We ran HSE06 ΔSCF on r2SCAN geometries on an O atom (neighbours Ga at 1.89 Å (which has 4 O), Ga at 1.92 Å (4 O), Ga at 1.94 Å (4 O); 2.19 Å from the defect) at an O vacancy (charge +2; the missing O was bonded to 3 Ga; nearest metals Ga at 1.7 Å, Ga at 1.9 Å, Ga at 2.5 Å, Ga at 3.3 Å and Zn at 3.3 Å) in amorphous Ga-Zn oxide (Ga:Zn = 2:1) (remark: not checked against measurements; a learned potential made the glass; includes a lasting rearrangement of the glass; without the cell's charged background, about 0.2 eV higher per unit of positive charge) and found that its O 1s core-level binding energy shift relative to the O average in the defect-free film is 0.75 eV.
When an O atom (bonded to 3 Ga; 2.71 Å from the defect) at an O vacancy holding one H (charge +1; as H on metal; the missing O was bonded to 4 Ga; nearest metals Ga at 1.9 Å, Ga at 2.1 Å, Ga at 2.5 Å, Ga at 2.7 Å and Ga at 3.0 Å) in In-Ga-O in the amorphous phase (In:Ga at. ratio 1:5) is calculated with r2SCAN (remark: such values missed their lab check; a learned potential made the glass; the structure isn't a minimum in HSE06; includes a lasting rearrangement of the glass), the ¹⁷O NMR quadrupolar coupling parameter C_Q is 7.19 MHz and the EFG asymmetry parameter η is 0.24.
We ran r2SCAN+rVV10 on a gain peak (mostly the antisymmetric C-H stretch of CH2 bonded to two C; the higher in wavenumber of 2 such) in the infrared difference spectrum (after less before, reacting groups only, field normal to the surface, 20 cm-1 line width) of the step O-H* + Ir(MeCp)(chd) → O-Ir(chd)* + MeCpH (chd = 1,3-cyclohexadiene) on α-cristobalite SiO2(101) with a single-silanol density of 4.9 nm⁻² (1.6 nm² per periodic cell) (remark: not checked against measurements; the product may have lower forms) and found that its per-cell gain in infrared absorption intensity, given as that of one equally tall line is 2.8 km/mol.
We ran HSE06 ΔSCF on r2SCAN+rVV10 geometries on a C atom (bonded to 2 H, C and Si) of intact adsorbed Si(nPr)(OMe)3 on OH-terminated anatase TiO2(001) (4.7 terminal OH nm⁻²) (adsorbate coverage of 0.78 per nm²) (remark: not checked against measurements; the real surface's full reconstruction is left out) and found that its core-level C 1s binding-energy shift (relative to C bonded to 2 H, C and Si in gaseous Si(nPr)(OMe)3) is -0.27 eV.
We ran HSE06 on a defect pair of B-site C and a vacant B site in cubic boron nitride (charge -1, spin 1/2, about Cs symmetry, nucleus: N with 3 B at 1.47 to 1.48 Å, 2.75 Å from the atom with the most spin, mean of 2 alike) and found that its integrated p spin density inside the atomic PAW sphere is 0.057 electrons.
When the first transition state in the aqueous cleavage of the Si-Si bond of SiH-Si at a corner of a ten-atom cage cut from silicon and capped with H, as on a (111) face (a cluster model of silicon) by OH⁻ with N(CH3)4⁺ (3 further explicit waters, etchant at 1 mol/L, its parts already together, associative path; at this point: Si-O forms) is calculated with B3LYP-D4/C-PCM, the d(Si–Si) for the bond to the leaving group is 2.404 Å, the magnitude of the imaginary vibrational frequency is 108 cm^-1, the length of the forming Si–O bond is 2.519 Å and the angle θ between the incipient bond and the bond to the leaving group (LG) is 175 degrees.
When an intact Si–O bond near the interface between Si4O5N2 and Si(001) (1.4 Å into the amorphous Si4O5N2 from interface 1, total charge 0, reaction: among the atoms of Si-O + HF, a step that breaks F-H and forms Si-F and O-H) is calculated with HISS (remark: one path at one site in one model; a more direct path may be much lower; not checked against measurements), the E_TS − E(site⁰) − E(HF, gas) is 1.57 eV.
We ran r2SCAN+rVV10 on the ligand transfer F* + Hhfac → hfac* + HF, which hands hfac to a top Al atom (originally bonded to 5 F) on alpha-AlF3(11-20) (1.39 nm² slab cell) and found that its q_Bader(Al, reacting atom) at the TS is 2.66 e, its q_Bader(F, reacting atom) at the TS is -0.80 e and its q_Bader(H, reacting atom) at the TS is 0.79 e.
We ran rev-vdW-DF2 on the Ir(cyclo[CCHCHCHCH])(CO)2 surface species on (100)-oriented iridium (remark: an adsorbate's ring lies on the surface, and has nearly left its metal) and found that its shortest Ir(adsorbate)–Ir(surface) bond length is 2.63 Å, its nearest-neighbour C_ads–Ir_surf distance is 2.02 Å, its maximum Ir–C bond distance in the adsorbate is 2.15 Å, its longest C-C bond length in the adsorbate is 1.52 Å and its maximum C–O bond distance in the adsorbate is 1.18 Å.
We ran PBEsol on HSE06 geometries on a defect pair of O-site N and Hf-site Sc in ferroelectric orthorhombic hafnium dioxide (charge +1, spin 1/2, on the O site with 3 Hf at a mean 2.10 Å, about C1 symmetry, nucleus: Hf with 7 O at 2.05 to 2.41 Å, 3.22 Å from the atom with the most spin) (remark: the electron may be partly the host's own; the isotropic part lacks core polarization) and found that its isotropic hyperfine coupling constant of ¹⁷⁷Hf is 21.7 MHz and its axial part (A∥ − A_iso)/2 of the ¹⁷⁷Hf hyperfine tensor is 2.39 MHz.
When the mean spectrum of 8 random O atoms in amorphous In-Ga-Zn oxide (In:Ga:Zn = 4:2:3) (defect-free, quenched sample 5, 1 eV broadening, energy scale calibrated to ZnO's measured peak) is calculated with r2SCAN with a full core hole (remark: such values missed their lab check; a learned potential made the glass), the E_onset (O K-edge, σ = 0.25 Mb) is 532.01 eV, the intensity-weighted mean energy of the O K-edge absorption (528–548 eV) is 538.49 eV, the 1st peak energy in O K-XANES (of 3 peaks) is 534.3 eV, the O K-edge XAS peak position (peak 2 of 3) is 536.1 eV and the energy of the 3rd of 3 peaks in the O K-edge XAS spectrum is 538.7 eV.
When the N adatom on the (110) surface of NiAl (nickel monoaluminide) (Pm-3m) (unreconstructed vicinal (5 4 -1) surface, steps along [1-11], terrace width 10.5 Å, one N atom per 9.9 Å of step length) is calculated with PBEsol (remark: the same calculation in r2SCAN+rVV10 missed its lab check), the energetic preference for the best step site over the best terrace site (positive for accumulation at steps) is 0.15 eV, the step energy change Δβ per unit length (N moved from terrace to step) is -15 meV/Å, the log10 of the step-to-terrace site occupancy ratio (most stable site of each, dilute Boltzmann estimate at 25 °C) is 2.6, the log10 of the step-to-terrace site occupancy ratio (most stable site of each, dilute Boltzmann estimate at 200 °C) is 1.6 and the log10 of the step-to-terrace site occupancy ratio (most stable site of each, dilute Boltzmann estimate at 400 °C) is 1.1.
We ran HISS on Ti-site Al in antiferrodistortive strontium titanium oxide (net spin moment: 2 μB for charge +1, 1 μB for charge 0) (remark: one charge is never the lowest (negative U); depends on the cell's size; the host itself traps this carrier about as well; may include a distortion of the host itself; this method missed its lab check) and found that its donor level (+/0) above E_v is 0.78 eV and its donor ionization energy (+/0) is 3.28 eV.
We ran PW6B95-D3(BJ)//ωB97X-D3(BJ) on gas-phase ligand exchange between SiHCl(CH2CH3)2 and Zn(C2H5)2 to form SiH(CH2CH3)3 and Zn(C2H5)Cl (remark: not checked against measurements) and found that its Δ_rH(298 K) is -60.0 kJ mol⁻¹.
When the recoil ejection of AlBr2 from the surface of aluminum (111) (clean starting surface, added bromine coverage 10.9 nm⁻²) (AlBr2 with 2 Al-Br bonds to the surface given a translational kick straight out along the normal, its Al starting 2.06 Å under the highest atom, in a 0.83 nm² cell at 0 K) is calculated with r2SCAN+rVV10 on r2SCAN geometries (remark: the same calculation in r2SCAN missed its lab check on differences between elements' cohesive energies), the energy required to fully detach neutral AlBr2 without re-optimisation of either fragment is 3.57 eV.
We ran HSE06 ΔSCF on r2SCAN+rVV10 geometries on a surface In atom (bonded to 4 O; 1.2 Å below the adsorbate-free surface's top heavy atom) beside the adsorbed product of the step O-H* + O-ZnEt* → (O)2Zn* + C2H6 (earlier: ZnEt2 binds at O-H and loses Et as C2H6) on amorphous InGaZnO4 with 6.9 OH groups/nm² (adsorbate coverage of 0.86 per nm²) (remark: its lab check passed, but had no case like this; one small patch, and a learned potential made the glass; the surface is metastable, as it has a lower form; the product may have lower forms) and found that its E_B(In 3d5/2) − E_B(substrate In 3d5/2) is 0.73 eV.
When an S atom (bonded to H and C, and to Zr of the surface; donating an H bond to O) of intact adsorbed MeSH on bare, unpassivated (-111) surface of the monoclinic polymorph of ZrO2 (adsorbate coverage of 0.75 per nm²) is calculated with PBEsol ΔSCF on r2SCAN+rVV10 geometries (remark: its lab check passed, but had no case like this; at best metastable, as a reacted form is lower), the S 2p3/2 core ionization energy (relative to the vacuum level of the surface with no adsorbate, calibrated using one experimental peak) is 168.56 eV.
We ran rev-vdW-DF2 on Se-site CH3 substitutional in a freestanding trigonal-prismatic (2H) MoSe2 monolayer (remark: the same atoms are lower as another defect; a lower bound, as the guest's own compounds aren't counted; not checked against measurements) and found that its charge-neutral formation energy, Mo-rich limit, C from graphite, H from the H2 molecule is 1.96 eV and its charge-neutral formation energy, Se-rich limit, C from graphite, H from the H2 molecule is 2.89 eV.
When an O atom (bonded to 3 In and 1 Zn; 2.92 Å from the defect) at an O vacancy (charge 0; the missing O was bonded to 4 Zn; nearest metals Zn at 1.2 Å, Zn at 1.5 Å, Zn at 2.6 Å, Zn at 3.0 Å and Zn at 3.0 Å) in amorphous In-Zn oxide (In:Zn = 1:3) is calculated with LAK on r2SCAN geometries (remark: such values missed their lab check; a learned potential made the glass; it may ionize in a larger cell; includes a lasting rearrangement of the glass), the ¹⁷O NMR quadrupolar coupling parameter C_Q is 3.07 MHz.
When CdS (F-43m) (in tension along [110], other stresses relaxed) is calculated with RPBE, the tensile stress (true) at 27.5% extension is 6.50 GPa, the tensile stress (true) at 28.7% extension is 6.39 GPa and the tensile stress (true) at 30% extension is 6.18 GPa.
When a Hf atom (in C12H33HfN4; bonded to 4 N, and to O of the surface) of reacted Hf(NEtMe)4 (turned into C12H33HfN4 (with H from the slab, on O)) on (111) facet of In2O3 in the bixbyite structure, hydroxylated to 3.4 bridging OH per nm² (adsorbate coverage of 0.56 per nm²) is calculated with HSE06 ΔSCF on r2SCAN+rVV10 geometries (remark: its lab check passed, but had no case like this; its calibration, in a metal, may not carry over; other products may be lower; less sure for a transition metal in a compound), the Hf 4f7/2 core ionization energy (relative to the vacuum level of the surface with no adsorbate, calibrated using one experimental peak) is 20.39 eV.
We ran r2SCAN on an O atom (bonded to 2 In and 2 Zn; 3.25 Å from the defect) at an O vacancy (charge 0; the missing O was bonded to 2 Ga and 1 Zn; nearest metals Ga at 1.6 Å, Ga at 1.7 Å, Zn at 2.7 Å, Ga at 3.4 Å and Zn at 3.5 Å) in amorphous mixed oxide of indium, gallium and zinc in the atomic proportions 2:3:1 (remark: such values missed their lab check; a learned potential made the glass) and found that its ¹⁷O NMR quadrupolar coupling parameter C_Q is -2.54 MHz and its EFG asymmetry parameter η is 0.86.
When the surface reaction HCN_ads → CN_ads + H_ads on single-crystal Pt(111) is calculated with optB88-vdW//rev-vdW-DF2 (remark: the same calculation in rev-vdW-DF2 missed its lab check), the energy barrier for the surface reaction from the adsorbed initial state is 1.08 eV and the saddle-point energy with respect to the gaseous reactant is 0.01 eV.
We ran r2SCAN on C on O's site next to Si on Ga's site in beta-Ga2O3 (C2/m) (charge 0, at a 3-fold site of O and a 4-fold site of Ga, C1 symmetry, local vibrational mode: the highest of 4, shared by the defect's C and Si) (remark: its lab check passed, but had no case like this) and found that its ²⁸Si→³⁰Si isotope shift of the harmonic frequency for the defect's Si atom is -7.0 cm^-1 and its ¹²C→¹³C isotope shift of the harmonic frequency for the defect's C atom is -29.0 cm^-1.
We ran RPBE at r2SCAN's lattice on Ga-site Li in zinc-blende gallium(III) arsenide (F-43m) (-2 charge state, T_d symmetry) and found that its Li–As separation averaged over 4 neighbours of the defect's lithium atom (64-site supercell, single-k-point sampling) is 2.374 Å.
When the reaction Ru(dmbd)(CO)3* → Ru(dmbd)(CO)2* + CO* on Ru(0001) precovered with 7.5 CO per nm² (1.59 nm² cell, dmbd: 2,3-dimethylbutadiene) is calculated with harmonic transition-state theory on RPBE//rev-vdW-DF2 (remark: may be too fast, as any rise to the separated fragments isn't counted; the reactant is unbound in this method, so this means little), the log10(k_f/s⁻¹) at 200 °C is 12.1, the log10(k_f/s⁻¹) at 300 °C is 12.3 and the log10(k_f/s⁻¹) at 400 °C is 12.4.
We ran rev-vdW-DF2 on the loss of one H atom from adsorbed CH2C(O)CHC(CH2)O to the Al/Ru-terminated RuAl(110) surface, leaving CH2C(O)CHC(CH)O* and H* and found that its breaking C-H bond distance at the TS is 1.61 Å, its magnitude of the imaginary vibrational wavenumber at the saddle point, slab kept rigid is 800 cm^-1, its total net Bader charge of the adsorbed species in the TS geometry is -1.95 e and its ZPE correction to the forward barrier is -0.15 eV.
When Al-site Re in wurtzite aluminium nitride (P63mc) (net spin moment: 1 μB for charge +3, 2 μB for charge +2) is calculated with HSE06, the triple donor level (3+/2+) above E_v is 0.59 eV and the triple donor level (3+/2+) below E_c is 5.00 eV.
We ran rev-vdW-DF2 on an ordered monolayer of the alcohol C10H5F17O (R-OH → RO* + ½ H2, R = 1H,1H,2H,2H-perfluorodecyl) on bare (111)-oriented nickel surface (grafting density 3.21 molecules/nm², 1 per simulation cell) (remark: this kind of calculation missed its lab check) and found that its monolayer height, measured from the uncoated surface's highest atom to the molecules' highest atom with H omitted is 11.9 Å.
We ran RPBE//rev-vdW-DF2 on SiH2CH3 adsorbed on Si-terminated IrSi(011) (axes b < a < c) precovered with 2.5 CH2CHCH2 per nm² (slab cell with a surface area of 1.57 nm²) (remark: the same calculation in rev-vdW-DF2 missed its lab check on clean surfaces) and found that its formation energy taking CH4(g), SiH4(g) and H2(g) as reference states is -0.22 eV and its ΔE_ads relative to the clean surface (positive = weaker adsorption) is 0.35 eV.
We ran r2SCAN ΔSCF on r2SCAN+rVV10 geometries on a C atom (in C11H24N3Zr; bonded to H, 2 C and Zr; one of 5 alike) of reacted ZrCp(NMe2)3 (turned into C11H24N3Zr (with H from the slab, on O)) on amorphous Al2O3 with 7.2 OH per nm² (coverage 0.45 per nm²) (remark: not checked against measurements; one small patch, and a learned potential made the glass; the surface is metastable, as it has a lower form; other products may be lower) and found that its shift in C 1s binding energy relative to the C with H, 2 C and Zr neighbours in gaseous ZrCp(NMe2)3 is 0.53 eV, its initial-state part of the C 1s shift (relative to C bonded to H, 2 C and Zr in gaseous ZrCp(NMe2)3) is 1.06 eV and its final-state (screening) part of the C 1s shift (relative to C bonded to H, 2 C and Zr in gaseous ZrCp(NMe2)3) is -0.53 eV.
When MoOCl4 adsorbed on the Mo(321) surface precovered with 7.2 × 10^14 CO/cm² (slab cell with a surface area of 1.11 nm²) is calculated with optB88-vdW//rev-vdW-DF2 (remark: the same calculation in rev-vdW-DF2 missed its lab check on clean surfaces; the layer rearranges into a higher form than its reference, and a lower one may exist; it may split as it lands), the adsorbate binding energy (negative = attractive) is -4.64 eV and the ΔE_ads relative to the clean surface (positive = weaker adsorption) is 2.15 eV.